Compound, Symmetry, System, Method, Remark, Result
hydroxylated monoclinic HfO2 (001) facet with 7.6 μ-OH groups per nm², -, "surface O atom (bonded to 2 Hf, and to Hf of the adsorbate; 0.8 Å below the adsorbate-free surface's top heavy atom; one of 2 alike) beside the adsorbed product of the step O-HfCl3* + H2O → O-HfCl2(OH)* + HCl (earlier: HfCl4 binds at O-H and loses Cl as HCl), at a coverage of 0.95/nm²", r2SCAN ΔSCF on r2SCAN+rVV10 geometries, "its lab check passed, but had no case like this; the product may have lower forms", "O 1s BE (vs. E_vac of the adsorbate-free surface, one-point calibration to experiment) 535.11 eV; binding energy offset of the oxygen 1s photoemission peak from the substrate's own peak -0.19 eV; ΔBE_initial(O 1s) vs. substrate peak -0.31 eV; relaxation contribution to the O 1s chemical shift with respect to the substrate peak 0.12 eV"
the gas-phase insertion VOCl3 + SiCl2 → VO(SiCl3)Cl2, -, -, ωB97X-D3(BJ), -, "activation entropy on the singlet pathway, T = 298 K, p = 1 bar, separated-reactant reference -158.7 J/(mol K); ΔZPE‡ (singlet path, relative to separated reactants) 1.7 kJ mol⁻¹"
(101) surface of α-cristobalite SiO2 with 4.9 Q³ silanols/nm², -, "band of the bend of OH bonded to Si (the highest in wavenumber of 4 such; one mode per cell) at the reacting site after the step O-H* + Si(nPr)(OMe)3 → O-Si(nPr)(OMe)2* + MeOH, 1.6 nm² per periodic cell", DFT (PBEsol), not checked against measurements; the product may have lower forms, surface-normal component of the infrared intensity per cell 16 km/mol
amorphous ternary oxide containing indium and gallium in a mole ratio of 3 to 1, -, "In atom (bonded to 6 O at 2.05 to 2.62 Å), pristine, quenched model 5", r2SCAN meta-GGA, "such values missed their lab check, which had only other elements; a learned potential made the glass; the sign means little, as η is near 1", indium-115 quadrupolar coupling C_Q 284 MHz; electric-field-gradient (EFG) asymmetry η 0.97
gas-phase reaction ScHBr2 + H2 → ScH2Br + HBr, -, -, PW6B95-D3(BJ)//ωB97X-D3(BJ), the same calculation in ωB97M-V missed its lab check on transition metals' reaction enthalpies, molar reaction enthalpy Δ_rH at T = 298 K 220.3 kJ mol⁻¹
silicon-I, -, "substitutional Bi next to a C interstitial defect (Bi(Si)–C(i)), spin magnetic moments of 1 and 0 μB in charge states 0 and -1, respectively", r2SCAN + one-dimensional multiphonon theory with HSE06 coupling, "from an extrapolated curve; other routes probably dominate; such values missed their lab check badly, and real capture can be far faster", "direct non-radiative multiphonon capture cross-section for holes at 300 K, defect initially in charge state -1 1.9e-21 cm²"
amorphous ternary oxide containing gallium and zinc in a mole ratio of 1 to 1, -, "Zn atom (bonded to 4 O; 3.81 Å from the defect) at interstitial H (charge +1; as a hydroxyl; nearest metals Zn at 2.5 Å, Ga at 2.5 Å, Zn at 2.5 Å, Zn at 2.6 Å and Ga at 2.8 Å)", HSE06 on r2SCAN geometries, such values missed their lab check; a learned potential made the glass; includes a lasting rearrangement of the glass, electric quadrupole interaction constant C_Q(⁶⁷Zn) 16.8 MHz
a single Ti adatom on Rh(111), -, -, transition-state theory on r2SCAN+rVV10 with PBEsol's prefactor, this method missed its lab check on barriers; the slab's magnetism may be an artefact, "rate constant k_hop(25 °C) per path, easiest direction 1.6e+07 s⁻¹; rate constant k_hop(100 °C) per path, easiest direction 1.8e+08 s⁻¹; rate constant k_hop(250 °C) per path, easiest direction 3e+09 s⁻¹; rate constant k_hop(400 °C) per path, easiest direction 1.4e+10 s⁻¹"
"Al(CH3)3* → Al(CH3)2* + CH3* on Br-precovered, Al-terminated Al3Ta(110) (7.2 Br/nm²)", -, slab cell with a surface area of 1.4 nm², rev-vdW-DF2, this method missed its lab check on clean surfaces' barriers; the layer has a lower arrangement that the search missed; the surface itself rearranges; counts from the reactant's rearranged layer; may include a further rebuilding of the surface; it binds differently on the clean surface; the clean surface's value is doubtful, difference in gas-referenced transition-state energy between the covered and clean surfaces (covered − clean) 0.79 eV
zirconium disilicide (ZrSi2), Cmcm, "Na substituting for Si (Na(Si)), energetically preferred site among the inequivalent ones", r2SCAN meta-GGA, -, "net Bader charge of sodium 0.72 e; Na site moment, m(Na) 0 μ_B; defect relaxation volume 8.0 Å3; shortest Na-Si interatomic distance 2.72 Å; shortest Na-Zr interatomic distance 2.94 Å"
orthorhombic tantalum(V) nitride, -, "Bi substituting for Ta (Bi(Ta)), 4c site, 6-fold coordinated by nitrogen, average site–N distance 2.08 Å", r2SCAN with HSE06 band edges, -, "zero-phonon energy for hole capture at a centre of charge -2 1.25 eV; structural relaxation energy after a defect of charge -2 captures a hole 0.35 eV; average phonon energy for hole capture in charge state -2 72 meV; S (Huang–Rhys, lower bound) for h⁺ capture at q = -2 4.8; classical activation energy for non-radiative capture of a hole by the defect with charge -2 0.59 eV; PL FWHM (300 K, hole capture, initial charge -2) 0.40 eV"
Cu-Pt compound Cu3Pt, Pm-3m, "cleavage along the (111) plane, Cu₃Au-type, interplanar spacing 2.13 Å at the cut, Cu and Pt exposed on both fracture surfaces", r2SCAN meta-GGA, -, energy per unit area to pull the two half-crystals rigidly apart by 1.4 Å 2.447 J m-2; energy per unit area to pull the two half-crystals rigidly apart by 1.9 Å 2.840 J m-2; energy per unit area to pull the two half-crystals rigidly apart by 2.6 Å 3.092 J m-2; energy per unit area to pull the two half-crystals rigidly apart by 3.6 Å 3.200 J m-2; rigid separation energy in the large-separation limit 3.228 J m-2
zincblende gallium arsenide, F-43m, "Ti interstitial defect (Ti(i)), charge +2, spin 1, about C3v symmetry, nucleus: Ga with 4 As at 2.36 to 2.53 Å and 1 Ti at 2.71 Å, 2.71 Å from the atom with the most spin", HSE06 hybrid DFT, the isotropic part lacks core polarization, "A_iso(⁶⁹Ga) -11.8 MHz; b(⁶⁹Ga) (axial hf term, A∥ = a + 2b) 0.19 MHz"
molybdenum phosphide (MoP), P-6m2, "B hopping between interstitial positions, top of the minimum-energy path for diffusion along [001], 3 Mo and 3 P in the coordination shell of B", r2SCAN meta-GGA, "rough, from a coarse k-mesh", defect relaxation volume 7.3 Å3
HZO (HfZrO4), Pc, "La substituting for Zr next to W substituting for Hf (La(Zr)–W(Hf)), polar orthorhombic phase, Hf and Zr in alternate (001) planes, charge -1, spin 1, about C1 symmetry, nucleus: Hf with 7 O at 2.02 to 2.26 Å, 3.47 Å from the atom with the most spin", r2SCAN on HSE06 geometries, hardly checked against measurements for such a metal; the isotropic part lacks core polarization, Hf-177 isotropic HFCC 5.50 MHz; ¹⁷⁷Hf dipolar HFC A_dip (A∥ = A_iso + 2A_dip) 0.24 MHz
"chlorine-on-oxygen substitutional defect in InGaZnO4 (amorphous, low density, 4.75 g/cm³)", -, O site originally coordinated by Zn (2.06 Å) and two In (2.07 and 2.09 Å), HSE06 hybrid DFT, "a learned potential made the glass; not checked against measurements; one site in one model; one of its charges may have a lower form; the ion has left its site, so it's more like an interstitial near a neutral vacancy; includes a lasting rearrangement of the glass", E_CBM - E(+1/-1) 0.08 eV
clean (0001) surface of ruthenium, -, "C atom (in CO; bonded to O, and to Ru of the surface) of the adsorbed product of the step W(CO)6 → W(CO)5* + CO*, at a coverage of 0.99/nm²", r2SCAN ΔSCF on r2SCAN+rVV10 geometries, "its lab check passed, but had no case like this; the product may have lower forms", C 1s core-level binding energy relative to E_F (calibrated against one experimental peak) 285.57 eV
3C-silicon carbide, F-43m, "P substituting for Si next to a C-site vacancy (P(Si)–V(C)), 3C polytype, charge +2, spin 1/2, about C3v symmetry, nucleus: C with 1 P at 1.82 Å and 3 Si at 1.91 Å, 1.82 Å from the atom with the most spin, mean of 3 alike", HSE06 hybrid DFT, -, A(¹³C) principal value (smallest in magnitude) 10.2 MHz; ¹³C hyperfine tensor eigenvalue with the second-largest absolute value 10.4 MHz; largest-magnitude principal value of the ¹³C hyperfine tensor 27.0 MHz; core contribution to A_iso(¹³C) -5.34 MHz
"cubic rocksalt (B1) Al0.67Sc0.33N with zinc and hafnium substituting 2.08% and 2.08% of the cations, respectively", -, "0 GPa, Al30Sc16HfZnN48 quasirandom supercell, single configuration", r2SCAN+rVV10, -, crystal volume per cation-sublattice site 18.94 Å3
wurtzite Zn0.67Mg0.33O(0001) sandwiched between short-circuited B-terminated ZrB2(0001) electrodes, -, "single-domain ordered alloy film of 8 cation planes, less abundant cation in zigzag chains, atomically sharp contacts to AlB2-type ZrB2 strained to the film", PBEsol on r2SCAN+rVV10 geometries, "the same calculation in r2SCAN+rVV10 missed its lab check; carriers spilled into the film in r2SCAN+rVV10, so barriers and fields reflect a pinned band edge, not the interface; includes any change in the interface's bonding", electron barrier change ΔΦ_n upon polarization switching (away from the electrode minus toward it) -1.94 eV
cathodic reaction of [Sn(C6H5O7)(OH)2(H2O)]⁻ with 2 H⁺ and 2 e⁻ to give [Sn(C6H5O7)(H2O)]⁻ and 2 H2O in aqueous media, -, "ligand, in any protonation state: citrate", ωB97M-V/SMD//B3LYP-D4 with no outer waters, this method missed its lab check; the method's mean absolute error on like measurements is 0.49 V, E°_red (vs. SHE) 0.26 V
rocksalt SrO with 1 Sr replaced by Mg in a supercell of 16 formula units, -, "sp. gr. R3m, zero applied stress, pseudo-cubic basis with c ≥ b ≥ a", r2SCAN+rVV10, not checked against measurements; includes local shifts around the defects, "average polar shift of Sr in the a direction 0.025 Å; average polar displacement of Sr along b 0.025 Å; mean polar off-centring of strontium along the c axis 0.025 Å; ionic polarisation (point-charge model, formal valences) 6.5 μC/cm2"
amorphous In-Ga oxide (In:Ga = 1:1), -, "O atom (bonded to 4 In; to 3 In without the defect; 3.02 Å from the defect) at an O vacancy with one H 3.2 Å away (charge -1; as H on metal; the missing O was bonded to 3 In and 1 Ga; the metals nearest to the vacant site are Ga at 1.7 Å, In at 1.8 Å, In at 2.5 Å, Ga at 3.6 Å and Ga at 3.7 Å)", r2SCAN meta-GGA, "not checked against measurements; a learned potential made the glass; metals trap two of the electrons, and in HSE06 such forms are almost never as stable as charge +1; without the cell's charged background, about 0.2 eV higher per unit of positive charge; with the core hole its sign may differ", "initial-state O 1s core-level binding energy shift relative to the O average in the defect-free film -0.20 eV; O 1s BE shift (initial state only, same atom, defective minus pristine) 0.31 eV"
cobalt monosilicide (CoSi), P2_13, "N hopping between interstitial positions, in 1 bar NH3 + 1 bar H2, dilute limit assumed, compound phases excluded", r2SCAN+rVV10 + harmonic transition-state theory on rescaled r2SCAN geometries and vibrations, not checked against measurements, "log10 P (permeability in atoms/m/s, T = 100 °C) -38.1; log10 P (permeability in atoms/m/s, T = 400 °C) -10.7; log10 P (permeability in atoms/m/s, T = 800 °C) 2.2"